compound & case & functional & remark & result \\
\hline
amorphous In-Ga-Zn oxide (In:Ga:Zn = 2:1:3) & O atom (bonded to 1 In, 1 Ga and 2 Zn; 3.12 Å from the defect) at interstitial H (charge -1; as a hydroxyl; nearest metals Zn at 2.4 Å, Ga at 2.4 Å, In at 2.6 Å, In at 2.8 Å and Zn at 3.0 Å) & HSE06 on r2SCAN geometries & such values missed their lab check; a learned potential made the glass; metals trap two of the electrons, and in HSE06 such forms are almost never as stable as charge +1 & C_Q(¹⁷O) 3.70 MHz \\
In₂O₃ in the amorphous phase & O atom (bonded to 4 In; 2.72 Å from the defect) at an O vacancy (charge 0; the missing O was bonded to 4 In; nearest metals In at 1.8 Å, In at 1.9 Å, In at 2.2 Å, In at 2.9 Å and In at 3.5 Å) & HSE06 on r2SCAN geometries & such values missed their lab check; a learned potential made the glass; it may ionize in a larger cell & C_Q(¹⁷O) 2.89 MHz \\
non-crystalline In-Zn oxide of metal composition In:Zn = 5:1 & O atom (bonded to 3 In and 1 Zn; 2.95 Å from the defect) at interstitial H (charge -1; as a hydroxyl; nearest metals Zn at 2.2 Å, In at 2.3 Å, In at 2.6 Å, In at 2.8 Å and In at 3.4 Å) & r²SCAN & such values missed their lab check; a learned potential made the glass; it may ionize in a larger cell; metals trap two of the electrons, and in HSE06 such forms are almost never as stable as charge +1 & C_Q(¹⁷O) -2.32 MHz; quadrupolar asymmetry parameter η_Q 0.63 \\
In-Ga-Zn oxide (amorphous, 2:1:1 metal atomic ratio) & O atom (bonded to 2 In and 1 Ga; 2.26 Å from the defect) at an O vacancy holding two H (charge +2; as one H on metal and a hydroxyl; the missing O was bonded to 1 In, 2 Ga and 1 Zn; nearest metals Ga at 1.7 Å, Zn at 2.0 Å, In at 2.2 Å, Ga at 2.9 Å and In at 3.8 Å) & HSE06 on r2SCAN geometries & such values missed their lab check; a learned potential made the glass; the sign means little, as η is near 1 & C_Q(¹⁷O) -4.11 MHz \\
non-crystalline In-Ga oxide of metal composition In:Ga = 1:1 & O atom (bonded to 3 In and 1 Ga; 2.41 Å from the defect) at an O vacancy holding one H (charge +1; as H on metal; the missing O was bonded to 1 In and 2 Ga; nearest metals Ga at 1.9 Å, In at 2.2 Å, Ga at 2.4 Å, Ga at 2.9 Å and Ga at 3.5 Å) & HSE06 on r2SCAN geometries & such values missed their lab check; a learned potential made the glass; the sign means little, as η is near 1 & C_Q(¹⁷O) -2.98 MHz \\
non-crystalline Ga-Zn oxide of metal composition Ga:Zn = 1:1 & O atom (bonded to 2 Ga and 1 Zn at 1.86 to 1.93 Å), sample 7, generated by quenching, no defect introduced & r²SCAN & such values missed their lab check; a learned potential made the glass & C_Q(¹⁷O) 4.93 MHz; quadrupolar asymmetry parameter η_Q 0.28 \\
non-crystalline In-Zn oxide of metal composition In:Zn = 2:1 & O atom (bonded to 1 In and 3 Zn; 3.18 Å from the defect) at interstitial H (charge -1; as a hydroxyl; nearest metals Zn at 2.4 Å, In at 2.8 Å, In at 2.9 Å, In at 3.0 Å and In at 3.1 Å) & LAK on r2SCAN geometries & such values missed their lab check; a learned potential made the glass; metals trap two of the electrons, and in HSE06 such forms are almost never as stable as charge +1 & C_Q(¹⁷O) 1.81 MHz \\
non-crystalline In-Ga oxide of metal composition In:Ga = 1:5 & O atom (bonded to 3 Ga at 1.84 to 2.05 Å), sample 3, generated by quenching, no defect introduced & HSE06 on r2SCAN geometries & such values missed their lab check; a learned potential made the glass & C_Q(¹⁷O) 4.86 MHz \\
amorphous InGaZnO4 & O atom (bonded to 1 In, 2 Ga and 1 Zn; 3.36 Å from the defect) at an O vacancy with one H 2.3 Å away (charge +1; as H on metal; the missing O was bonded to 1 In, 1 Ga and 2 Zn; the metals nearest to the vacant site are Ga at 2.0 Å, Zn at 2.2 Å, Zn at 2.4 Å, In at 3.0 Å and Ga at 3.1 Å) & LAK on r2SCAN geometries & such values missed their lab check; a learned potential made the glass; the sign means little, as η is near 1 & C_Q(¹⁷O) 1.82 MHz \\
In-Ga-Zn oxide (amorphous, 3:2:1 metal atomic ratio) & O atom (bonded to 3 In and 1 Zn; 2.88 Å from the defect) at interstitial H (charge +1; as a hydroxyl; nearest metals In at 2.5 Å, In at 2.5 Å, In at 2.6 Å, In at 3.1 Å and Ga at 3.3 Å) & HSE06 on r2SCAN geometries & such values missed their lab check; a learned potential made the glass & C_Q(¹⁷O) -1.45 MHz \\
In-Ga-Zn oxide (amorphous, 3:1:1 metal atomic ratio) & O atom (bonded to 4 In; 2.65 Å from the defect) at an O vacancy (charge 0; the missing O was bonded to 2 In and 2 Zn; nearest metals Zn at 1.5 Å, In at 1.9 Å, In at 2.3 Å, Zn at 2.3 Å and Zn at 3.5 Å) & LAK on r2SCAN geometries & such values missed their lab check; a learned potential made the glass; it may ionize in a larger cell & C_Q(¹⁷O) 3.22 MHz \\
non-crystalline In-Ga oxide of metal composition In:Ga = 2:1 & O atom (bonded to 2 In and 1 Ga; to 3 In and 1 Ga without the defect; 3.78 Å from the defect) at an O vacancy with one H 4.3 Å away (charge -1; as H on metal; the missing O was bonded to 2 In and 1 Ga; the metals nearest to the vacant site are In at 1.8 Å, In at 2.0 Å, In at 2.2 Å, In at 2.3 Å and In at 3.8 Å) & r²SCAN & such values missed their lab check; a learned potential made the glass; it may ionize in a larger cell; metals trap two of the electrons, and in HSE06 such forms are almost never as stable as charge +1 & C_Q(¹⁷O) 4.39 MHz; quadrupolar asymmetry parameter η_Q 0.26 \\
amorphous In-Ga-Zn oxide (In:Ga:Zn = 1:1:2) & O atom (bonded to 2 In and 2 Zn; to 1 In and 3 Zn without the defect; 3.24 Å from the defect) at an O vacancy with one H 3.7 Å away (charge -1; as H on metal; the missing O was bonded to 2 Ga and 1 Zn; the metals nearest to the vacant site are Zn at 1.4 Å, In at 1.9 Å, Zn at 2.3 Å, Ga at 3.0 Å and Zn at 3.3 Å) & LAK on r2SCAN geometries & such values missed their lab check; a learned potential made the glass; metals trap two of the electrons, and in HSE06 such forms are almost never as stable as charge +1 & C_Q(¹⁷O) 3.95 MHz \\
amorphous In-Zn oxide (In:Zn = 1:1) & O atom (bonded to 2 In and 2 Zn at 1.94 to 2.16 Å), defect-free, quenched sample 5 & HSE06 on r2SCAN geometries & such values missed their lab check; a learned potential made the glass & C_Q(¹⁷O) -2.65 MHz \\
non-crystalline In-Ga oxide of metal composition In:Ga = 1:2 & O atom (bonded to 3 In and 1 Ga; 3.28 Å from the defect) at an O vacancy (charge 0; the missing O was bonded to 1 In and 2 Ga; nearest metals Ga at 1.5 Å, In at 1.9 Å, Ga at 2.4 Å, In at 3.2 Å and Ga at 3.6 Å) & r²SCAN & such values missed their lab check; a learned potential made the glass & C_Q(¹⁷O) 2.85 MHz; quadrupolar asymmetry parameter η_Q 0.85 \\
In-Ga-Zn oxide (amorphous, 1:3:2 metal atomic ratio) & O atom (bonded to 2 Ga and 1 Zn; 2.64 Å from the defect) at an O vacancy (charge +2; the missing O was bonded to 3 Ga and 1 Zn; nearest metals Ga at 2.1 Å, Ga at 2.3 Å, Ga at 2.3 Å, Zn at 2.4 Å and Ga at 3.0 Å) & LAK on r2SCAN geometries & such values missed their lab check; a learned potential made the glass & C_Q(¹⁷O) 4.85 MHz \\
non-crystalline In-Zn oxide of metal composition In:Zn = 1:5 & O atom (bonded to 4 Zn at 1.91 to 2.14 Å), sample 5, generated by quenching, no defect introduced & r²SCAN & such values missed their lab check; a learned potential made the glass & C_Q(¹⁷O) 2.86 MHz; quadrupolar asymmetry parameter η_Q 0.67 \\
In-Ga-Zn oxide (amorphous, 1:3:6 metal atomic ratio) & O atom (bonded to 4 Zn; 3.16 Å from the defect) at an O vacancy holding one H (charge -1; as H on metal; the missing O was bonded to 1 Ga and 2 Zn; nearest metals Ga at 1.8 Å, Zn at 1.9 Å, Zn at 2.5 Å, Ga at 2.9 Å and Zn at 3.4 Å) & HSE06 on r2SCAN geometries & such values missed their lab check; a learned potential made the glass; it may ionize in a larger cell; metals trap two of the electrons, and in HSE06 such forms are almost never as stable as charge +1; the sign means little, as η is near 1 & C_Q(¹⁷O) 1.50 MHz \\
In-Ga-Zn oxide (amorphous, 2:3:1 metal atomic ratio) & O atom (bonded to 2 In and 1 Ga at 1.80 to 2.14 Å), sample 6, generated by quenching, no defect introduced & r²SCAN & such values missed their lab check; a learned potential made the glass & C_Q(¹⁷O) 4.90 MHz; quadrupolar asymmetry parameter η_Q 0.14 \\
amorphous In-Ga-Zn oxide (In:Ga:Zn = 1:4:1) & O atom (bonded to 2 Ga and 1 Zn; 2.71 Å from the defect) at an O vacancy holding one H (charge +1; as H on metal; the missing O was bonded to 3 Ga and 1 Zn; nearest metals Ga at 1.8 Å, Ga at 2.0 Å, Ga at 2.4 Å, Zn at 2.6 Å and Ga at 3.6 Å) & HSE06 on r2SCAN geometries & such values missed their lab check; a learned potential made the glass & C_Q(¹⁷O) 5.12 MHz \\
amorphous In-Ga-Zn oxide (In:Ga:Zn = 4:1:1) & O atom (bonded to 4 In; 3.89 Å from the defect) at two interstitial H from a split H2 (charge 0; as one H on metal and a hydroxyl; the metals nearest to either H are In at 1.8 Å, In at 2.6 Å, In at 2.6 Å, In at 2.6 Å and In at 2.7 Å) & r²SCAN & such values missed their lab check; a learned potential made the glass; the sign means little, as η is near 1 & C_Q(¹⁷O) -1.30 MHz; quadrupolar asymmetry parameter η_Q 0.91 \\
In-Ga-Zn oxide (amorphous, 10:1:1 metal atomic ratio) & O atom (bonded to 3 In and 1 Zn; 3.89 Å from the defect) at an O vacancy holding one H (charge +1; as H on metal; the missing O was bonded to 4 In; nearest metals In at 2.0 Å, In at 2.5 Å, In at 2.6 Å, In at 3.4 Å and In at 4.2 Å) & LAK on r2SCAN geometries & such values missed their lab check; a learned potential made the glass & C_Q(¹⁷O) -2.22 MHz \\
In-Ga-Zn oxide (amorphous, 2:1:2 metal atomic ratio) & O atom (bonded to 2 In and 2 Zn; to 2 In, 1 Ga and 1 Zn without the defect; 2.41 Å from the defect) at an O vacancy (charge 0; the missing O was bonded to 1 In and 3 Zn; nearest metals Zn at 1.5 Å, In at 1.9 Å, Zn at 2.3 Å, Zn at 2.5 Å and Zn at 3.7 Å) & HSE06 on r2SCAN geometries & such values missed their lab check; a learned potential made the glass & C_Q(¹⁷O) 4.61 MHz \\
Ga₂O₃ in the amorphous phase & O atom (bonded to 3 Ga at 1.83 to 2.03 Å), sample 5, generated by quenching, no defect introduced & HSE06 on r2SCAN geometries & such values missed their lab check; a learned potential made the glass & C_Q(¹⁷O) 4.91 MHz \\